Relaxed structures from a DFT study of these cases:
- an As dangling bond (backed by one As, one Ga and one In) with added SH near the interface of Al2O3 on As-terminated In0.5Ga0.5As(001)
- an As dangling bond (backed by one As, one Ga and one In) near the interface of Al2O3 on As-terminated In0.5Ga0.5As(001)

They can include metastable forms and reference structures, such as a clean host or a free molecule. Learned potentials proposed many of the starting structures, and made any amorphous part.

A periodic cell (Al58As56Ga24H4In24O81S, charge -2), relaxed in r2SCAN:
248
Lattice="11.849 0 0 0 11.7451 0 -0.5169 -0.4714 31.2563" pbc="T T T"
As 4.093 4.686 0.213
As 1.892 1.649 0.296
As 7.855 2.023 0.271
As 7.946 7.603 0.279
As 9.399 9.653 0.259
As 10.558 4.803 0.403
H 5.171 5.754 0.419
As 0.562 6.503 0.541
As 3.427 9.363 0.632
In 11.698 2.706 1.538
In 5.719 8.614 1.541
Ga 2.647 11.491 1.587
In 5.645 2.868 1.664
Ga 8.557 11.482 1.742
In 11.354 8.704 1.766
Ga 2.519 5.652 1.889
Ga 8.871 5.876 1.855
As 4.097 1.258 3.106
As 10.006 1.3 3.077
As 7.298 4.343 3.128
As 4.08 7.139 3.178
As 1.261 10.103 3.175
As 1.321 4.06 3.315
As 7.159 10.072 3.25
As 10.042 7.232 3.498
Ga 8.637 2.785 4.553
Ga 2.694 8.633 4.595
In 11.544 11.577 4.638
Ga 2.79 2.692 4.677
In 5.644 5.687 4.678
In 5.637 11.609 4.686
In 11.657 5.634 4.756
Ga 8.574 8.686 4.762
As 1.36 1.252 6.133
As 7.304 1.318 6.107
As 4.032 10.108 6.131
As 4.107 4.178 6.175
As 9.967 4.2 6.152
As 1.392 7.175 6.156
As 7.216 7.175 6.184
As 9.984 10.14 6.19
In 5.719 2.739 7.631
In 11.619 2.748 7.58
Ga 2.738 5.685 7.587
Ga 8.614 5.706 7.598
In 11.607 8.633 7.605
In 5.639 8.669 7.626
Ga 2.697 11.545 7.619
Ga 8.642 11.614 7.607
As 4.095 1.268 9.094
As 10.024 1.3 9.08
As 1.359 4.237 9.062
As 7.28 4.249 9.11
As 4.075 7.144 9.081
As 9.989 7.169 9.084
As 1.354 10.088 9.114
As 7.278 10.141 9.08
Ga 2.737 2.775 10.516
Ga 8.682 2.784 10.52
In 11.58 5.674 10.533
Ga 2.719 8.587 10.545
Ga 8.64 8.673 10.546
In 5.657 5.705 10.574
In 5.712 11.584 10.594
In 11.615 11.584 10.555
As 1.353 1.355 11.996
As 7.328 1.372 12.023
As 10.039 4.176 12.049
As 1.32 7.13 12.011
As 7.263 7.193 12.014
As 4.138 10.022 11.992
As 10.03 10.132 12.043
As 4.083 4.206 12.06
Ga 2.762 -0.182 13.306
Ga 8.626 5.681 13.4
Ga 8.727 -0.047 13.479
Ga 2.638 5.639 13.484
In 11.622 8.628 13.501
In -0.196 2.767 13.602
In 5.764 2.816 13.556
In 5.715 8.621 13.594
As 4.116 1.217 14.796
As 1.392 10.222 14.814
As 3.974 7.09 14.931
As 9.937 7.111 14.871
As 7.384 10.25 14.894
As 10.099 1.314 15.147
As 1.363 4.217 15.149
As 7.297 4.392 15.059
Ga 2.828 8.842 16.269
Ga 8.752 8.752 16.309
In 5.609 -0.22 16.386
Ga 2.768 2.493 16.421
Ga 8.68 2.905 16.474
In 11.503 5.765 16.479
In 5.499 5.705 16.568
In -0.114 11.49 16.619
As 0.728 7.956 17.5
As 6.564 7.953 17.514
As 4.559 3.505 17.74
H 8.418 0.306 17.751
As 2.101 0.545 17.786
As 7.313 1.346 17.794
As 10.61 9.44 17.921
As 4.644 9.575 17.865
As 9.989 4.498 18.255
H 1.042 7.657 18.953
Al 3.033 3.958 19.441
O 9.657 -0.223 19.747
O 1.434 4.681 19.747
O 6.906 5.907 19.824
Al -0.142 3.77 19.867
Al 6.948 7.859 19.907
O 0.027 1.986 19.969
Al 8.658 5.718 19.989
Al 1.593 1.068 20.083
Al 7.503 1.758 20.225
O 6.989 9.64 20.161
O 4.588 0.369 20.303
O 8.802 7.497 20.404
Al 10.446 1.066 20.524
O 9.173 2.349 20.535
Al 8.39 10.682 20.524
O 2.779 2.485 20.584
O 3.852 5.175 20.552
Al 5.693 10.847 20.642
O 6.127 2.802 20.719
Al 4.521 1.976 20.774
Al 5.503 5.766 20.88
O 7.188 0.176 20.978
Al 2.16 5.854 21.041
O 5.485 7.537 21.075
O 1.165 -0.097 21.296
O 2.672 7.533 21.385
O 11.166 3.915 21.58
O 8.767 4.972 21.615
O 0.422 6.416 21.594
Al 9.883 8.257 21.67
O -0.274 8.925 21.856
O 9.166 9.881 21.89
Al 9.384 3.341 22.034
Al 4.172 8.345 22.004
O 4.801 10.052 22.012
O 10.539 0.75 22.292
O 6.27 5.148 22.401
Al 1.123 7.887 22.37
Al 0.683 10.442 22.416
O 4.42 2.694 22.486
Al 6.209 3.346 22.47
O 2.008 4.775 22.498
Al 0.205 5.019 22.635
O 7.837 2.575 22.653
Al 2.737 3.232 22.831
Al 7.96 5.911 22.941
O 9.329 7.173 22.992
O 1.998 9.423 22.994
O 1.259 2.426 23.339
Al 9.776 10.831 23.263
Al 11.439 1.807 23.403
Al 4.87 10.998 23.576
O 5.943 0.786 23.706
O 10.155 3.011 23.685
O 4.143 7.725 23.694
O 11.446 10.758 23.865
O 8.524 0.041 24.026
Al 7.527 1.496 24.028
O 3.597 0.528 24.086
O 1.261 7.344 24.07
O 7.132 7.083 24.216
O 6.142 3.178 24.305
O -0.383 5.199 24.318
Al 4.682 1.953 24.435
O 8.349 4.862 24.403
O 6.218 10.058 24.375
Al 2.624 8.612 24.55
O 9.104 9.452 24.525
O 3.266 3.316 24.626
Al 8.855 7.731 24.633
Al 5.431 7.199 24.771
O 3.85 9.977 24.809
Al 10 4.288 24.936
Al 7.79 10.478 25.014
O 0.002 1.37 25.069
Al 6.714 4.63 25.132
Al 1.53 2.372 25.248
O 5.155 5.497 25.252
Al 0.83 6.143 25.311
Al -0.115 -0.316 25.534
Al 3.077 -0.298 25.633
O 7.921 1.665 25.824
Al 3.639 4.646 25.804
O 1.449 10.669 25.782
O 2.486 5.901 25.912
O 9.634 6.987 25.955
Al 5.385 9.855 25.988
O 4.986 1.966 26.243
O 0.991 3.692 26.23
O 2.517 1.29 26.256
O 5.362 8.098 26.296
O 2.331 8.423 26.299
O 10.304 0.007 26.55
O 9.882 3.432 26.472
O 7.152 10.228 26.62
Al 9.545 1.619 26.679
Al 6.586 2.323 26.788
O 6.833 4.089 26.771
O 0.326 6.754 26.89
O 4.458 11.107 26.856
Al 10.607 7.605 27.274
O 11.243 9.29 27.257
Al 1.227 9.574 27.275
O 3.586 3.883 27.423
Al 3.541 2.063 27.512
Al 2.172 6.982 27.47
Al 1.113 3.687 27.965
Al 5.22 7.62 28.034
O 0.62 -0.399 28.059
O 3.863 6.513 28.229
Al 9.711 3.709 28.335
O 8.509 8.432 28.291
Al 7.763 9.999 28.292
Al 10.753 10.781 28.256
O 6.913 2.01 28.444
O 9.387 1.953 28.433
Al 6.774 4.86 28.366
O 6.617 6.596 28.374
O 1.921 2.195 28.537
O 1.825 8.455 28.615
Al 4.781 11.211 28.631
O -0.472 4.107 28.699
O 8.488 4.933 28.747
O 1.702 5.313 28.686
O 9.042 11.16 28.699
O 4.716 9.145 28.776
O 4.479 1.343 28.871
O 10.39 6.756 28.851
Al 3.651 4.883 28.98
O 6.556 11.14 29.008
Al 8.463 6.862 29.106
Al 1.631 0.5 29.244
Al 7.982 0.779 29.245
O 5.444 4.104 29.235
O 3.018 11.034 29.158
Al -0.06 5.724 29.391
Al 3.068 9.284 29.586
Al 5.684 2.35 29.722
H 11.322 8.771 30.045
S -0.375 10.056 30.417

A periodic cell (Al58As56Ga24H4In24O81S, charge -1, net moment 1 μB), relaxed in r2SCAN:
248
Lattice="11.849 0 0 0 11.7451 0 -0.5169 -0.4714 31.2563" pbc="T T T"
As 7.892 2.004 0.245
As 4.098 4.644 0.191
As 9.513 9.652 0.238
As 7.993 7.57 0.259
As 1.76 1.431 0.355
As 10.588 4.766 0.384
H 5.203 5.673 0.415
As 0.591 6.471 0.513
As 3.435 9.294 0.63
In 5.762 8.563 1.521
In 5.694 2.836 1.644
In 11.699 2.767 1.665
Ga 2.751 11.392 1.696
Ga 8.598 11.469 1.701
Ga 8.886 5.831 1.826
In 11.39 8.615 1.797
Ga 2.555 5.652 1.872
As 4.138 1.246 3.103
As 10.029 1.258 3.085
As 7.323 4.311 3.121
As 4.123 7.112 3.173
As 1.277 10.046 3.202
As 7.199 10.054 3.201
As 1.391 4.081 3.344
As 10.04 7.179 3.492
Ga 8.658 2.755 4.557
Ga 2.736 8.593 4.611
Ga 2.818 2.662 4.701
In 5.674 5.653 4.681
Ga 8.593 8.665 4.748
In 11.572 11.545 4.657
In 5.683 11.57 4.673
In 11.676 5.622 4.779
As 1.383 1.227 6.136
As 7.326 1.292 6.101
As 9.99 4.17 6.149
As 4.069 10.086 6.121
As 4.138 4.15 6.18
As 1.42 7.153 6.164
As 7.239 7.157 6.173
As 10.001 10.107 6.185
In 5.746 2.71 7.642
In 11.639 2.724 7.59
Ga 2.76 5.657 7.595
Ga 8.637 5.686 7.596
In 5.664 8.644 7.631
In 11.629 8.611 7.615
Ga 2.73 11.521 7.621
Ga 8.661 11.587 7.608
As 4.117 1.243 9.096
As 10.04 1.274 9.077
As 1.377 4.215 9.063
As 7.302 4.232 9.105
As 4.096 7.122 9.078
As 10.008 7.146 9.082
As 1.377 10.07 9.109
As 7.297 10.12 9.079
Ga 2.755 2.753 10.519
Ga 8.7 2.764 10.52
In 11.598 5.654 10.539
Ga 2.737 8.566 10.547
Ga 8.659 8.653 10.547
In 5.676 5.684 10.577
In 5.731 11.559 10.602
In 11.634 11.563 10.556
As 1.367 1.337 11.993
As 7.343 1.357 12.021
As 10.052 4.157 12.049
As 1.335 7.115 12.01
As 7.277 7.178 12.01
As 4.153 10.002 11.994
As 10.046 10.114 12.039
As 4.097 4.188 12.057
Ga 2.774 -0.199 13.306
Ga 8.638 5.666 13.399
Ga 8.741 -0.064 13.478
Ga 2.651 5.622 13.483
In -0.213 8.614 13.504
In -0.183 2.748 13.602
In 5.775 2.799 13.557
In 5.729 8.6 13.598
As 4.121 1.206 14.793
As 1.401 10.213 14.816
As 3.984 7.071 14.933
As 9.946 7.1 14.868
As 7.394 10.236 14.89
As 10.109 1.299 15.145
As 1.37 4.205 15.147
As 7.302 4.381 15.055
Ga 8.762 8.741 16.309
Ga 2.832 8.825 16.266
In 5.613 -0.235 16.376
Ga 2.769 2.48 16.42
Ga 8.686 2.895 16.466
In 11.508 5.753 16.478
In 5.508 5.689 16.577
In -0.107 11.477 16.624
As 0.735 7.943 17.499
As 6.567 7.945 17.51
H 8.414 0.299 17.74
As 2.104 0.544 17.796
As 7.309 1.339 17.777
As 4.549 3.489 17.755
As 10.618 9.427 17.923
As 4.644 9.568 17.858
As 9.976 4.498 18.249
H 1.054 7.648 18.951
Al 3.014 3.973 19.439
O 9.631 -0.226 19.733
O 1.413 4.689 19.745
O 6.884 5.91 19.825
Al -0.16 3.772 19.865
Al 6.926 7.861 19.904
O 0.012 1.987 19.964
Al 8.638 5.72 19.977
Al 1.583 1.077 20.087
Al 7.491 1.758 20.204
O 6.959 9.641 20.157
O 4.563 0.386 20.287
O 8.78 7.498 20.399
Al 10.425 1.064 20.503
O 9.158 2.35 20.522
O 3.832 5.188 20.548
Al 8.36 10.683 20.51
O 2.76 2.513 20.624
Al 5.659 10.853 20.621
Al 4.52 1.998 20.742
O 6.128 2.817 20.702
Al 5.484 5.772 20.882
O 7.161 0.181 20.962
Al 2.136 5.868 21.034
O 5.462 7.542 21.079
O 1.15 -0.087 21.297
O 2.639 7.547 21.381
O 11.158 3.905 21.585
O 8.753 4.973 21.604
O 0.396 6.414 21.604
Al 9.86 8.259 21.658
O -0.296 8.924 21.835
O 9.139 9.882 21.876
Al 9.365 3.342 22.021
Al 4.142 8.352 21.994
O 4.754 10.065 21.991
O 10.519 0.744 22.275
O 6.258 5.151 22.403
Al 1.092 7.888 22.375
Al 0.657 10.436 22.391
O 4.431 2.691 22.477
Al 6.206 3.348 22.457
O 2.01 4.799 22.495
O 7.824 2.568 22.645
Al 0.204 5.011 22.643
Al 2.734 3.235 22.757
Al 7.952 5.913 22.93
O 9.31 7.178 22.988
O 1.962 9.427 23.002
Al 9.746 10.841 23.237
Al 11.437 1.837 23.338
O 1.249 2.464 23.287
Al 4.824 11.002 23.558
O 5.922 0.773 23.721
O 10.136 3.01 23.673
O 4.107 7.735 23.688
O 11.413 10.733 23.842
O 8.495 0.036 24.021
Al 7.506 1.499 24.023
O 3.562 0.537 24.081
O 1.219 7.359 24.084
O 7.114 7.07 24.221
O 6.141 3.172 24.301
O -0.397 5.198 24.327
O 6.157 10.026 24.34
Al 4.663 1.959 24.414
O 8.341 4.865 24.394
O 9.069 9.454 24.516
O 3.244 3.315 24.599
Al 8.841 7.731 24.631
Al 2.589 8.609 24.555
Al 5.405 7.198 24.748
O 3.799 9.987 24.81
Al 9.985 4.281 24.923
O 0.021 1.372 24.985
Al 7.727 10.458 24.962
Al 6.693 4.648 25.107
Al 1.536 2.387 25.2
O 5.121 5.496 25.229
Al 0.785 6.168 25.331
Al -0.118 -0.295 25.452
Al 3.041 -0.287 25.634
O 7.927 1.663 25.821
Al 3.599 4.655 25.776
O 1.403 10.701 25.84
O 2.448 5.914 25.917
O 9.632 7.018 25.961
Al 5.331 9.849 25.967
O 4.973 1.965 26.227
O 0.984 3.673 26.226
O 2.491 1.305 26.255
O 5.324 8.091 26.275
O 2.289 8.442 26.316
O 9.877 3.439 26.469
O 10.426 0.083 26.597
O 7.098 10.222 26.579
Al 9.543 1.641 26.68
O 6.822 4.1 26.747
Al 6.578 2.336 26.755
O 0.299 6.772 26.932
O 4.416 11.103 26.86
Al 10.561 7.637 27.312
Al 1.198 9.585 27.328
O 3.566 3.888 27.402
O 11.208 9.311 27.364
Al 3.546 2.074 27.481
Al 2.159 6.996 27.477
Al 1.112 3.678 27.956
Al 5.221 7.606 28.006
O 3.851 6.52 28.225
Al 7.729 9.992 28.234
Al 10.746 10.872 28.243
Al 9.707 3.716 28.333
Al 6.767 4.853 28.345
O 8.485 8.431 28.283
O 0.696 11.214 28.253
O 6.896 2.024 28.417
O 9.379 1.961 28.436
O 6.612 6.588 28.352
O 1.922 2.187 28.562
Al 4.793 11.225 28.62
O 8.991 11.177 28.577
O -0.474 4.112 28.686
O 8.474 4.92 28.749
O 1.703 5.306 28.681
O 1.829 8.47 28.658
O 4.747 9.13 28.762
O 4.467 1.356 28.854
O 10.355 6.75 28.866
Al 3.64 4.885 28.957
O 6.551 11.145 28.99
Al 8.443 6.854 29.099
Al 7.959 0.782 29.195
O 5.431 4.109 29.215
Al 1.733 0.507 29.269
Al -0.063 5.741 29.348
O 3.093 11.032 29.254
Al 3.131 9.26 29.589
Al 5.675 2.361 29.702
S 10.955 10.832 30.646
H 0.125 9.957 30.742

A periodic cell (Al58As56Ga24H4In24O81S), relaxed in r2SCAN:
248
Lattice="11.849 0 0 0 11.7451 0 -0.5169 -0.4714 31.2563" pbc="T T T"
As 7.892 2.052 0.227
As 4.149 4.654 0.199
As 8.019 7.611 0.219
As 1.892 1.599 0.356
As 10.601 4.777 0.389
H 5.21 5.745 0.38
As 0.69 6.343 0.46
As 3.436 9.393 0.624
In 11.737 2.715 1.595
In 5.696 8.62 1.607
In 5.727 2.929 1.695
Ga 2.766 11.528 1.659
Ga 8.41 11.687 1.755
Ga 2.612 5.563 1.912
Ga 9.01 5.921 1.875
In 0.096 8.506 1.851
As 4.191 1.31 3.133
As 10.048 1.292 3.083
As 7.398 4.408 3.128
As 4.122 7.113 3.205
As 7.18 10.119 3.236
As 1.44 10.181 3.309
As 1.352 4.075 3.358
As 10.156 7.388 3.418
Ga 8.704 2.819 4.57
Ga 2.846 2.72 4.715
In 5.726 5.703 4.713
Ga 2.822 8.649 4.695
In 11.588 11.602 4.692
In 5.697 11.655 4.741
In 11.702 5.721 4.759
Ga 8.649 8.77 4.759
As 7.375 1.364 6.122
As 10.036 4.25 6.134
As 1.421 1.279 6.15
As 4.172 4.202 6.189
As 1.457 7.204 6.183
As 7.305 7.226 6.159
As 4.135 10.136 6.188
As 10.04 10.169 6.222
Ga 8.699 -0.088 7.64
In 11.681 2.795 7.592
Ga 2.799 5.706 7.615
Ga 8.675 5.741 7.605
In 11.668 8.654 7.646
In 5.774 2.764 7.664
In 5.739 8.688 7.67
Ga 2.755 11.57 7.654
As 4.148 1.292 9.111
As 10.084 1.345 9.084
As 1.414 4.269 9.077
As 7.335 4.289 9.111
As 4.14 7.17 9.085
As 10.04 7.191 9.096
As 1.406 10.12 9.132
As 7.346 10.18 9.106
Ga 2.784 2.798 10.536
Ga 8.728 2.818 10.533
In 5.758 -0.141 10.623
In 11.659 -0.129 10.573
In 5.705 5.728 10.596
In 11.626 5.696 10.557
Ga 2.774 8.609 10.559
Ga 8.696 8.7 10.572
As 1.395 1.383 12.005
As 7.372 1.403 12.028
As 1.367 7.16 12.015
As 7.307 7.221 12.021
As 4.182 10.041 12.006
As 4.125 4.229 12.068
As 10.078 4.202 12.062
As 10.079 10.159 12.053
Ga 2.796 -0.163 13.314
Ga 8.66 5.706 13.415
Ga 8.762 -0.025 13.49
Ga 2.674 5.66 13.491
In -0.185 8.649 13.516
In -0.163 2.785 13.616
In 5.799 2.834 13.568
In 5.753 8.633 13.613
As 4.142 1.239 14.798
As 1.428 10.246 14.825
As 4.006 7.103 14.941
As 9.972 7.136 14.879
As 7.415 10.27 14.898
As 7.321 4.414 15.064
As 10.128 1.333 15.152
As 1.391 4.243 15.152
Ga 8.785 8.777 16.32
Ga 2.851 8.852 16.275
In 5.626 -0.209 16.38
Ga 2.784 2.514 16.417
Ga 8.7 2.922 16.473
In 11.526 5.781 16.49
In -0.09 -0.24 16.626
In 5.521 5.712 16.588
As 0.756 7.969 17.507
As 6.583 7.97 17.508
H 8.428 0.315 17.738
As 2.121 0.577 17.791
As 7.324 1.355 17.771
As 4.561 3.504 17.765
As 10.642 9.457 17.935
As 4.663 9.592 17.866
As 9.98 4.508 18.242
H 1.083 7.681 18.959
Al 3 3.969 19.433
O 9.616 -0.242 19.745
O 1.398 4.681 19.742
O 6.872 5.906 19.818
Al -0.173 3.761 19.862
Al 6.915 7.856 19.903
O -0.004 1.975 19.966
Al 8.627 5.716 19.962
Al 1.571 1.073 20.08
Al 7.478 1.751 20.197
O 6.944 9.63 20.18
O 4.535 0.37 20.302
O 8.771 7.491 20.391
Al 10.41 1.052 20.506
O 9.145 2.34 20.522
O 3.814 5.183 20.547
Al 8.341 10.675 20.522
O 2.743 2.514 20.641
Al 5.64 10.842 20.63
Al 4.506 1.986 20.738
O 6.113 2.808 20.698
Al 5.469 5.761 20.871
O 7.142 0.177 20.962
Al 2.121 5.862 21.03
O 5.449 7.529 21.079
O 1.136 -0.103 21.279
O 2.625 7.541 21.393
O 11.144 3.888 21.587
O 8.734 4.963 21.589
O 0.38 6.409 21.598
Al 9.847 8.249 21.651
O -0.308 8.912 21.834
O 9.124 9.87 21.889
Al 9.341 3.335 22.016
Al 4.135 8.338 21.996
O 4.751 10.048 22.016
O 10.499 0.738 22.285
O 6.237 5.139 22.396
Al 1.076 7.873 22.384
Al 0.65 10.419 22.367
O 4.416 2.672 22.475
Al 6.187 3.333 22.452
O 1.989 4.785 22.488
O 7.805 2.551 22.644
Al 0.188 5.006 22.632
Al 2.713 3.215 22.714
Al 7.922 5.906 22.905
O 9.284 7.166 22.976
O 1.939 9.417 23.022
Al 9.735 10.83 23.241
Al 11.413 1.854 23.327
O 1.238 2.438 23.275
Al 4.812 10.985 23.58
O 5.898 0.76 23.717
O 10.109 3.016 23.673
O 4.092 7.728 23.696
O 11.417 10.72 23.829
O 8.484 0.008 24.047
Al 7.483 1.467 24.007
O 3.545 0.515 24.092
O 1.21 7.334 24.092
O 7.087 7.062 24.222
O 6.11 3.164 24.295
O 11.437 5.196 24.314
Al 4.638 1.951 24.407
O 8.307 4.861 24.366
O 6.154 10.038 24.397
O 9.073 9.423 24.542
O 3.22 3.309 24.585
Al 8.821 7.699 24.622
Al 2.581 8.581 24.556
Al 5.384 7.189 24.757
O 3.772 9.969 24.841
Al 9.954 4.317 24.898
O -0.014 1.395 24.99
Al 7.74 10.428 25.018
Al 6.663 4.646 25.077
Al 1.532 2.396 25.175
O 5.091 5.488 25.232
Al 0.766 6.141 25.34
Al -0.119 -0.284 25.401
Al 3.033 -0.292 25.653
O 7.891 1.662 25.807
Al 3.573 4.636 25.77
O 2.438 5.915 25.93
O 9.613 6.928 25.932
Al 5.335 9.84 26.003
O 1.364 10.759 25.974
O 2.475 1.312 26.236
O 4.947 1.97 26.232
O 0.975 3.686 26.202
O 5.296 8.079 26.29
O 2.234 8.444 26.319
O 9.854 3.455 26.437
O 10.345 0.054 26.491
Al 9.524 1.665 26.593
O 7.133 10.152 26.646
Al 6.552 2.348 26.748
O 6.809 4.111 26.724
O 4.434 11.124 26.853
O 0.265 6.738 26.952
Al 10.486 7.611 27.293
O 11.167 9.278 27.281
O 3.529 3.869 27.407
Al 1.149 9.553 27.354
Al 3.509 2.052 27.489
Al 2.14 6.987 27.468
Al 1.101 3.643 27.932
Al 5.198 7.608 28.017
Al 10.644 10.847 28.014
O 3.832 6.523 28.24
O 8.615 8.383 28.21
Al 9.691 3.698 28.287
Al 6.749 4.859 28.315
Al 7.748 9.935 28.343
O 9.364 1.93 28.362
O 6.889 2.073 28.424
O 6.617 6.607 28.357
O 1.864 2.135 28.534
O 0.463 11.15 28.462
Al 4.771 11.252 28.61
O 11.357 4.088 28.656
O 8.463 4.913 28.724
O 1.699 5.27 28.672
O 1.792 8.446 28.67
O 9.051 11.13 28.691
O 4.735 9.148 28.767
O 4.452 1.361 28.867
Al 3.619 4.879 28.949
O 10.369 6.736 28.886
O 6.557 11.202 28.945
Al 8.451 6.812 29.06
O 3.004 11.032 29.14
Al 7.957 0.799 29.163
O 5.414 4.133 29.198
Al 1.608 0.484 29.325
Al -0.044 5.713 29.286
Al 3.096 9.282 29.568
Al 5.648 2.383 29.698
H 10.661 8.446 30.204
S 10.558 9.493 31.06
As 8.24 9.459 31.191

A periodic cell (Al58As56Ga24H4In24O81S), relaxed in r2SCAN:
248
Lattice="11.849 0 0 0 11.7451 0 -0.5169 -0.4714 31.2563" pbc="T T T"
As 7.904 2.083 0.239
As 4.13 4.688 0.198
As 8.146 7.724 0.218
As 1.936 1.624 0.311
As 10.655 4.828 0.378
H 5.212 5.765 0.364
As 0.658 6.518 0.497
As 3.476 9.371 0.609
As 9.631 9.678 0.767
In 5.798 8.694 1.522
In 11.795 2.756 1.564
Ga 2.752 11.508 1.594
Ga 8.486 0.054 1.741
In 5.683 2.942 1.691
Ga 9 5.907 1.836
Ga 2.615 5.68 1.899
In 11.673 8.505 2.109
As 4.192 1.271 3.106
As 10.112 1.359 3.096
As 7.386 4.401 3.105
As 4.192 7.176 3.162
As 7.295 10.13 3.185
As 1.421 4.096 3.323
As 1.43 10.171 3.273
As 10.083 7.153 3.607
Ga 8.72 2.842 4.567
Ga 2.882 2.712 4.691
In 5.732 5.721 4.69
Ga 2.848 8.656 4.654
In 5.753 11.646 4.693
In 11.624 11.614 4.685
Ga 8.668 8.732 4.799
In -0.076 5.595 4.853
As 1.448 1.289 6.145
As 7.396 1.362 6.106
As 4.195 4.203 6.172
As 10.042 4.196 6.197
As 1.492 7.207 6.17
As 7.291 7.215 6.188
As 4.169 10.138 6.151
As 10.069 10.17 6.211
Ga 8.714 -0.098 7.63
In 11.699 2.748 7.635
In 5.792 2.762 7.649
Ga 2.821 5.703 7.607
Ga 8.688 5.736 7.62
In 11.693 8.648 7.635
Ga 2.792 11.571 7.63
In 5.73 8.686 7.679
As 4.17 1.291 9.104
As 10.091 1.309 9.107
As 1.432 4.266 9.074
As 7.348 4.276 9.114
As 4.147 7.159 9.095
As 10.062 7.191 9.093
As 1.437 10.116 9.113
As 7.357 10.174 9.099
Ga 2.8 2.793 10.532
Ga 8.74 2.805 10.539
In -0.165 -0.157 10.578
In 5.773 -0.145 10.619
In 5.72 5.717 10.599
In 11.641 5.69 10.556
Ga 2.784 8.603 10.56
Ga 8.71 8.695 10.566
As 1.409 1.374 12
As 7.382 1.394 12.034
As 1.376 7.155 12.018
As 7.322 7.215 12.017
As 4.196 10.035 12.003
As 4.136 4.222 12.069
As 10.091 4.195 12.061
As 10.093 10.144 12.057
Ga 2.807 -0.172 13.312
Ga 8.671 5.699 13.414
Ga 8.776 -0.034 13.49
Ga 2.683 5.654 13.492
In -0.177 8.636 13.526
In -0.152 2.774 13.612
In 5.805 2.825 13.572
In 5.765 8.624 13.61
As 4.147 1.229 14.799
As 1.438 10.239 14.825
As 4.017 7.097 14.941
As 9.979 7.125 14.885
As 7.428 10.258 14.897
As 7.327 4.408 15.062
As 10.139 1.325 15.152
As 1.4 4.232 15.151
Ga 2.857 8.843 16.278
Ga 8.795 8.768 16.326
In 5.639 -0.217 16.373
Ga 2.787 2.5 16.42
Ga 8.707 2.917 16.469
In 11.534 5.766 16.492
In -0.081 -0.249 16.628
In 5.526 5.702 16.589
As 0.767 7.956 17.506
As 6.591 7.959 17.508
H 8.43 0.313 17.733
As 2.127 0.564 17.801
As 7.325 1.352 17.762
As 4.562 3.492 17.767
As 10.654 9.446 17.94
As 4.677 9.589 17.866
As 9.981 4.491 18.234
H 1.097 7.671 18.958
Al 2.996 3.947 19.434
O 9.596 -0.267 19.734
O 1.393 4.655 19.731
Al -0.175 3.726 19.846
O 6.87 5.885 19.812
Al 6.912 7.834 19.903
O -0.007 1.938 19.963
Al 8.626 5.699 19.962
Al 1.57 1.038 20.098
Al 7.462 1.734 20.189
O 6.933 9.605 20.18
O 4.512 0.358 20.294
O 8.766 7.474 20.395
Al 10.397 1.024 20.493
O 9.134 2.314 20.506
O 3.807 5.161 20.55
Al 8.321 10.658 20.523
Al 5.611 10.814 20.595
Al 4.5 1.971 20.74
O 2.732 2.496 20.661
O 6.1 2.798 20.689
O 7.112 0.158 20.94
Al 5.466 5.738 20.866
Al 2.11 5.843 21.025
O 5.444 7.506 21.07
O 1.146 -0.135 21.305
O 2.617 7.518 21.4
O 11.128 3.868 21.56
O 8.734 4.947 21.588
O 0.367 6.395 21.574
Al 9.84 8.238 21.655
O -0.321 8.893 21.868
O 9.115 9.858 21.885
Al 9.333 3.31 21.995
Al 4.132 8.31 21.992
O 4.715 10.029 21.985
O 10.496 0.703 22.267
Al 6.182 3.325 22.445
O 6.238 5.125 22.392
Al 1.065 7.838 22.403
Al 0.639 10.399 22.403
O 4.417 2.655 22.479
O 1.958 4.748 22.471
O 7.791 2.535 22.624
Al 0.159 4.991 22.6
Al 2.698 3.183 22.699
Al 7.929 5.894 22.907
O 9.293 7.153 22.982
O 1.906 9.373 23.057
Al 9.727 10.825 23.238
Al 11.399 1.8 23.339
O 1.225 2.4 23.285
Al 4.787 10.967 23.55
O 10.092 2.966 23.645
O 5.891 0.735 23.74
O 4.102 7.707 23.695
O 11.402 10.742 23.856
O 8.467 0.018 24.014
Al 7.47 1.478 24.014
O 3.529 0.508 24.065
O 1.243 7.229 24.087
O 7.098 7.054 24.205
O 6.125 3.141 24.296
O 11.414 5.15 24.282
O 6.121 9.985 24.337
Al 4.628 1.937 24.399
O 8.319 4.841 24.365
O 9.039 9.435 24.526
O 3.219 3.312 24.571
Al 8.808 7.712 24.615
Al 2.577 8.529 24.558
Al 5.402 7.183 24.754
O 3.751 9.961 24.82
Al 9.953 4.249 24.873
O -0.054 1.412 25.035
Al 7.69 10.444 24.952
Al 6.691 4.618 25.088
Al 1.505 2.418 25.165
O 5.137 5.476 25.231
Al 0.852 5.955 25.316
Al -0.157 -0.281 25.458
Al 3.003 -0.29 25.622
O 7.886 1.647 25.819
Al 3.629 4.62 25.765
O 2.535 5.927 25.922
O 1.356 10.764 25.949
O 9.552 6.973 25.966
Al 5.289 9.845 25.961
O 0.986 3.796 26.143
O 2.454 1.33 26.204
O 4.927 1.984 26.228
O 5.315 8.083 26.284
O 2.233 8.451 26.317
O 9.863 3.42 26.427
O 10.322 0.012 26.558
Al 9.512 1.621 26.64
O 7.052 10.265 26.577
Al 6.539 2.33 26.749
O 6.821 4.09 26.737
O 4.391 11.131 26.832
O 0.324 6.657 26.874
Al 10.644 7.528 27.189
O 11.171 9.232 27.228
Al 1.145 9.573 27.336
O 3.509 3.873 27.41
Al 2.157 6.99 27.446
Al 3.477 2.058 27.472
Al 1.091 3.7 27.906
Al 5.212 7.616 28.018
Al 10.583 10.72 28.123
O 3.833 6.537 28.248
Al 9.681 3.724 28.267
Al 6.754 4.843 28.333
Al 7.609 10.058 28.252
O 9.329 1.973 28.393
O 6.838 2.057 28.431
O 6.593 6.579 28.389
O 8.33 8.516 28.404
O 0.455 11.138 28.393
O 1.805 2.153 28.478
O 11.345 4.128 28.629
Al 4.708 11.247 28.597
O 8.934 11.191 28.644
O 8.465 4.931 28.736
O 1.685 5.293 28.687
O 1.759 8.436 28.656
O 4.7 9.154 28.737
O 10.346 6.778 28.795
O 4.39 1.363 28.862
Al 3.61 4.895 28.95
Al 8.437 6.886 29.037
O 6.467 11.212 29.008
O 2.956 11.02 29.118
Al 7.937 0.845 29.192
O 5.399 4.124 29.199
Al 1.568 0.489 29.272
Al -0.092 5.739 29.327
Al 3.07 9.268 29.547
Al 5.591 2.375 29.69
H -0.308 8.78 30.49
S 10.702 9.839 30.484
